Calculated properties

gas-phase abstraction Rh(MeCp)(chd) + OH → Rh(cyclo[C(CH2)CHCHCHCH])(chd) + H2O, chd: 1,3-cyclohexadiene by ωB97X-D3(BJ) → molar reaction entropy Δ_rS at T = 298 K and p = 1 bar 7.3 J/(mol K), ΣZPE(products) − ΣZPE(reactants) -2.9 kJ/mol
ruthenium monosilicide in Pm-3m, no. 221, dissolved Re, chemical-potential range limited by precipitation of the pure elements or by vacancies forming spontaneously, without other compounds as competing phases by optB86b-vdW on r2SCAN geometries (remark: not checked against measurements) → activation energy for interstitial diffusion at equilibrium under Ru-rich conditions, referenced to the most stable site 8.43 eV, activation energy for interstitial diffusion at equilibrium under Si-rich conditions, referenced to the most stable site 9.03 eV
zinc-blende gallium monophosphide, Cu substitutional on Ga, charge 0, spin 1, about C3v symmetry, nucleus: P with 4 Ga at 2.36 to 2.37 Å, 5.98 Å from the atom with the most spin, mean of 3 alike by HSE (remark: sensitive to the k-mesh; the isotropic part lacks core polarization) → ³¹P isotropic hyperfine interaction a_iso 6.23 MHz, ³¹P dipolar HFC A_dip (A∥ = A_iso + 2A_dip) 4.35 MHz
bilayer of ZrSSe (Se-Zr-S from the bottom) on ZrSSe (S-Zr-Se from the bottom) in AbC AbC stacking, registry given bottom first, anions in caps by optB86b-vdW (remark: not checked against measurements) → valence band edge referenced to the upper vacuum level -5.926 eV, E_CBM w.r.t. the vacuum above the top surface -5.350 eV
SF₆ adsorbed on hydroxylated bixbyite Y₂O₃(111) with 3.1 × 10¹⁴ bridging OH per cm², coverage 0.52 × 10¹⁴ cm⁻², molecular state by HSE06-D3//r2SCAN+rVV10 (remark: not checked against measurements; at best metastable, as a reacted form is lower in r2SCAN+rVV10) → E_ad (negative values indicate attraction to the surface) -0.42 eV
the gas-phase reaction MoH2Cp2 + Si(OOH)(OSiH3)3 → MoH(OOSi(OSiH3)3)Cp2 + H2, second reactant: a molecular model of a hydroperoxide; surface modeled: silica by transition-state theory with Eckart tunneling on ωB97M-V//ωB97X-D3(BJ) (remark: not checked against measurements; another of the model's groups binds in the highest saddle, which may lie too low) → log10(k_∞/k_coll) at 100 °C -24.7, log10(k_∞/k_coll) at 200 °C -21.0, log10(k_∞/k_coll) at 300 °C -18.5, log10(k_∞/k_coll) at 400 °C -16.8
gas-phase ion-pair formation e⁻ + NbF4(OtBu) → NbF4⁻ + OtBu⁺ (rearranged) + e⁻ by B2GP-PLYP-D3(BJ)//ωB97X-D3(BJ) (remark: not checked against measurements) → E_th (thermochemical, 0 K) 8.53 eV
Cu2O in Pn-3m, vacancy of Cu, net spin 1 μB at charge 0 and 0 μB at charge -1, in a metastable form at charge 0 by DD-r2SCAN (remark: from an extrapolated curve; such values missed their lab check) → reorganization energy in charge state 0, from the optimized geometry of charge state -1 0.05 eV, HR factor, q = 0, starting at the q = -1 geometry 2.5
a-InGaZnO (In:Ga:Zn = 1:1:4), O atom (of a hydroxyl; neighbours Zn at 1.97 Å (which has 4 O), Zn at 2.08 Å (5 O), Zn at 2.21 Å (5 O); H at 0.976 Å; 0.98 Å from the defect) at interstitial H (charge +1; as a hydroxyl; nearest metals Zn at 2.4 Å, Zn at 2.5 Å, Zn at 2.5 Å, Zn at 2.7 Å and In at 3.2 Å) by r2SCAN ΔSCF (remark: a learned potential made the glass; without the cell's charged background, about 0.2 eV higher per unit of positive charge) → core-electron binding energy shift ΔCEBE of O 1s from the O mean in the defect-free film 1.69 eV
the reaction SiH3Cl* → SiH3* + Cl* on Si-terminated TaSi2(10-12) precovered with 7.9 Br per nm², 1.53 nm² cell by harmonic transition-state theory on r2SCAN+rVV10//rev-vdW-DF2 (remark: the same calculation in rev-vdW-DF2 missed its lab check on clean surfaces' barriers; the layer has a lower arrangement that the search missed; the surface itself rearranges; the layer rearranges into a higher form than its reference, and a lower one may exist; may include a further rebuilding of the surface) → log10 of the probability of reaction per impinging gas molecule at 300 °C, provided the layer does not block it -20.3
R3m-phase InGaZnO₄ doped on the Zn site at Ge/(Ge + Zn) = 11.1 at.% (1.4×10²¹ Ge atoms/cm³), layered Ga/Zn ordering, periodically repeated neutral impurities of C_s symmetry, r2SCAN lattice of the pure host crystal, spin-orbit coupling not included by HSE06 on r2SCAN geometries (remark: this method missed its lab check) → computed electron-induced band gap change in the pristine host (jellium model, equal carrier density) -0.200 eV, absorption-edge upshift ΔE (undoped host + jellium, same electron concentration n) 1.808 eV, electron optical effective mass (undoped host, same electron concentration, jellium background) 0.593 m₀, unscreened ω_p of the jellium-compensated pristine host at equal electron concentration 2.52 eV
a-InGaO (In:Ga = 3:1), hydroxyl's O at an O vacancy holding two H (charge +2) by HSE06 on r2SCAN geometries (remark: such values missed their lab check; a learned potential made the glass; some sites include a lasting rearrangement of the glass) → mean abs(C_Q) of ¹⁷O over 8 sites 5.11 MHz, min abs(C_Q) of ¹⁷O over 8 sites 3.67 MHz, maximum magnitude of the ¹⁷O quadrupolar coupling constant C_Q over 8 sites 6.21 MHz, standard deviation (1σ) of the magnitude of the ¹⁷O quadrupolar coupling constant C_Q over 8 sites 0.89 MHz, average magnitude of C_Q = e²qQ/h for ¹⁷O over the 4 sites with a bonding environment of 2 In and 1 Ga 5.25 MHz, average absolute quadrupolar coupling constant C_Q of O-17, 3 sites bonded to 3 In 4.80 MHz
interstitial-type O defect near the boundary of non-crystalline HfO₂ on non-crystalline Al₂O₃, 0.9 Å into the amorphous HfO2 from interface 1, bonded to 1 Hf + 1 O at charge +2, bonded to 2 Al + 1 Hf at charge -2 by TASK (remark: one site in one model; includes a wider rearrangement of the stack; not converged with the cell's size; its depth differs with its charge; the same calculation in HSE06 missed its lab check) → effective correlation energy U for defect charge q = 0 -0.10 eV, effective correlation energy U for defect charge q = -1 -0.05 eV
(111)-stacked superlattice of MgO and BeO, both in the sodium chloride structure, alternating 1 and 1 cation layers, stress-free, SG R3 (No. 146), pseudocubic a ≤ b ≤ c by r2SCAN+rVV10 (remark: not checked against measurements; the rock-salt cell is probably only metastable; the structure is a saddle, not a minimum) → lattice parameter a 3.984 angstrom, cell length b 3.984 angstrom, c 3.984 angstrom, formula unit volume V_fu 15.80 Å^3, maximum angular distortion of the unit cell from 90° 0.7 degrees
wurtzite GaN in P63mc, As on N's site next to B on Ga's site, charge +4, C1 symmetry, local vibrational mode: the 3rd highest of 5 found about its light atoms, mostly of atoms other than the defect's B by r²SCAN (remark: further local modes may be missing; may lie within the host's longitudinal optical band) → harmonic wavenumber 755 cm-1, harmonic vibrational frequency with the defect's ¹¹B replaced by ¹⁰B 757 cm-1
the gas-phase dissociation SeH(NEt2)⁻ (in loosely held pieces) → Se(NEt2)⁻ + H by ωB97M-V//ωB97X-D3(BJ) (remark: not checked against measurements) → 0 K dissociation energy 1.76 eV
near-interface H interstitial in Si₃N₄/Si(111), amorphous Si₃N₄ layer, 0.1 Å away from interface 2, bonded to 1 nitrogen when the charge is +1 and to 1 silicon when it is -1 by HSE (remark: one site in one model; this method missed its lab check) → E_t − E_v (+1/0), Si 0.62 eV, trap depth below the Si conduction band, +1/0 transition 0.50 eV, ε(+1/0) − E_VBM, a-Si₃N₄ 1.93 eV, (+1/0) charge transition level below the CBM of amorphous Si₃N₄ 2.51 eV, E_t − E_v (0/-1), Si 0.67 eV, trap depth below the Si conduction band, 0/-1 transition 0.46 eV
Al diffusion in bulk bcc Mo by GGA-PBEsol (remark: the same calculation in r2SCAN missed its lab check) → migration energy of the Al–vacancy pair on Mo sites 1.38 eV
rutile SnO2 in P42/mnm, As on O's site, charge +3, As relaxed off the site, like an interstitial beside a vacancy, no free-carrier scattering, 1e20 defects/cm³, averaged over directions by PBEsol (partly with r2SCAN force constants) + T-matrix and Boltzmann transport (remark: the same calculation in r2SCAN missed its lab check on dopants that give free carriers; the defect's scattering is probably a little low) → lattice thermal conductivity κ_L at 300 K including only the force-constant perturbation of the defect 18.2 W/mK
a regular Hf-O bond near the interface of HfO2/nitrided SiO2 on Si(001), 1.1 Å into the amorphous SiO2 from interface 2, the first interface of SiO2 with HfO2, total charge 0, reaction: Hf-O + HF → Hf-F + H-O by r²SCAN (remark: one path at one site in one model; may include a change elsewhere in the stack; the end is hardly a minimum; no saddle lies above both ends; only H's modes are counted, with one too many at the saddle; not checked against measurements) → zero-point energy correction to the forward activation energy, with hydrogen 0.026 eV, ΔZPE of the forward barrier for D 0.018 eV, ZPE(transition state) − ZPE(final state) for hydrogen 0.004 eV, ZPE correction to the reverse activation energy (D) 0.003 eV, zero-point energy contribution to ΔE of reaction, with hydrogen 0.022 eV, ZPE correction to ΔE_rxn with D in place of H 0.016 eV
boron nitride in F-43m, no. 216, Mg-Be pair (Mg_B–Be_B), -1 charge state, S = 1/2, symmetry close to Cs by DD-PBE0 on HSE06 geometries → total spin-up minus spin-down population of the B atoms -0.01 electrons, total spin-up minus spin-down population of the Be atoms 0.00 electrons, total spin-up minus spin-down population of the Mg atoms 0.03 electrons, total spin-up minus spin-down population of the N atoms 0.97 electrons
aqueous cleavage of the Zn-O bond of Zn(OH)(H2O)2-OZn(OH)(H2O)2 (a cluster model of an oxide of In, Ga, Zn or Sn, such as IGZO or ITO) by Cl⁻, 1 M etchant, 3 more waters treated explicitly, bond from the metal to the incoming group forms first by r2SCAN-D4/SMD//B3LYP-D4 (remark: this method missed its lab check; includes the metal's uptake of water; the metal may hold too few waters; forms with a further bridge, which can be much lower, were left out) → complexation free energy at 25 °C (reactant complex minus separated reactants) -20.3 kJ/mol, Gibbs energy with respect to the infinitely separated reactants of the intermediate with the bond intact and a new group other than water coordinated to the metal at 25 °C -46.2 kJ/mol
β-Si3N4(0001) with 6.0 NH2 and 6.0 NH per nm², band of the antisymmetric N-H stretch of NH2 bonded to Hf (one mode per cell) at the reacting site before the step N-Hf(NH2)(NEtMe)2* + NH3 → N-Hf(NH2)2(NEtMe)* + HNEtMe (earlier: Hf(NEtMe)4 binds at N-H and loses NEtMe as HNEtMe, then NH3 replaces the grafted group's NEtMe with NH2, releasing HNEtMe), 1.5 nm² cell by GGA-PBEsol (remark: not checked against measurements) → IR intensity per cell from the dynamic dipole normal to the surface 0.0 km/mol
wurtzite beryllium monoxide in P6₃mc, no. 186, B-B pair (B_Be–B_Be), global-minimum configuration found for each charge state by HSE (remark: not checked against measurements) → ΔE^f (q = 0, hydrostatic, ΔV/V_0 = -1.5%) 49 meV, ΔE^f (q = 0, hydrostatic, ΔV/V_0 = +1.5%) -50 meV, ΔE_form (-2% biaxial strain, (001) plane, q = 0) 134 meV, ΔE_form (+2% biaxial strain, (001) plane, q = 0) -174 meV, formation enthalpy change of the defect in charge state 0 with uniaxial loading along [100] to -1% strain, preferred orientation -81 meV, formation enthalpy change of the defect in charge state 0 with uniaxial loading along [100] to +1% strain, preferred orientation -177 meV
bare β-Ga2O3(010), surface Ga atom (bonded to 3 O, and to F of the adsorbate; 0.1 Å above the adsorbate-free surface's top heavy atom) beside reacted MoF6 (split into F4Mo (on Ga and O) and 2 × F (on Ga)), coverage 0.73 per nm² by PBEsol ΔSCF on r2SCAN+rVV10 geometries (remark: its lab check passed, but had no case like this; the surface is metastable, as it has a lower form; its calibration, in a metal, may not carry over; other products may be lower) → E_B(Ga 2p3/2) (adsorbate-free surface E_vac = 0, calibrated to one experimental line) 1122.44 eV
an O vacancy near the interface of Al2SiO5 on GaN(0001), 4.8 Å into the amorphous Al2SiO5 from interface 2, the N face, (000-1), of GaN against Al2SiO5, at a site bonded to 3 Al by HSE (remark: one site in one model; one charge is only metastable; includes a wider rearrangement of the stack; not converged with the cell's size; a lower structure may be missing; this method missed its lab check) → thermodynamic charge-state transition energy (+2/+1) from the valence band top of GaN 5.13 eV, E_CBM(GaN) − ε(+2/+1) -1.92 eV, ε(+2/+1) − E_VBM, a-Al₂SiO₅ 6.01 eV, (+2/+1) charge transition level below the CBM of amorphous Al₂SiO₅ -0.29 eV
gas-phase ion-pair formation e⁻ + MnCp(CO)2(OH2) → MnCp(CO)2⁻ + H2O⁺ + e⁻ by B2GP-PLYP-D3(BJ)//ωB97X-D3(BJ) (remark: not checked against measurements; the double hybrid and the other functionals disagree; spin-contaminated) → E_th (thermochemical, 0 K) 12.75 eV
reaction [Hf(C₂H₄NO₂)₂(OH)₂(H₂O)](aq) ⇌ [Hf(C₂H₄NO₂)₂(OH)₃]⁻(aq) + H⁺(aq), ligand, in any protonation state: glycinate by ωB97M-V/SMD//B3LYP-D4 with 12 explicit outer waters plus a DLPNO-CCSD(T) correction found without them (remark: the same calculation in ωB97M-V/SMD missed its lab check; the method's mean absolute error on like measurements is 1.9 log units) → pK_a at 25 °C 7.2
3C-carborundum in F-43m, no. 216, B-B pair (B_C–B_C), 3C polytype, charge +1, spin 1/2, about Cs symmetry, nucleus: Si with 3 C at 1.88 to 1.89 Å and 1 B at 1.96 Å, 1.96 Å from the atom with the most spin, mean of 2 alike by PBEsol on HSE06 geometries (remark: probably depends on the cell's size; the isotropic part lacks core polarization) → ²⁹Si isotropic hf coupling (A_xx + A_yy + A_zz)/3 4.74 MHz, ²⁹Si dipolar hyperfine coupling T (A∥ = a_iso + 2T) -3.16 MHz
diffusion of the pair of substitutional Cl and a vacancy on Cu sites in bulk θ-CuAl2 by r²SCAN (remark: not checked against measurements; the defect's lowest form includes an antisite, and might come apart; a path might leave an antisite behind) → energy barrier for migration 1.37 eV
bare (001) surface of C54-TiSi₂, F atom (bonded to Si, and to Ti of the surface) of intact adsorbed SiF2, adsorbed at a surface density of 0.64 × 10¹⁴ per cm² by RPBE ΔSCF on r2SCAN+rVV10 geometries (remark: not checked against measurements; the thin slab distorts; the surface is metastable, as it has a lower form; a bond of the surface opens) → F 1s binding energy shift relative to F bonded to Si in gas-phase SiF₂ (work function of the adsorbate-free surface added) -3.51 eV
homogeneous gas-phase silylation step NbI₅ + SiHCl₃ → Nb(SiCl₃)I₄ + HI by ωB97X-D3(BJ) → r(Nb–I) of the reacting bond in the first reactant 2.60 angstrom, Mayer bond order (MBO) of the reactive Nb–I bond in the first reactant 1.27, first reactant's Hirshfeld charge on niobium 0.46 e, H–Si bond length (reacting bond, second reactant) 1.47 angstrom, Mayer's bond order for the reacting hydrogen-silicon bond in the second-listed reactant 0.94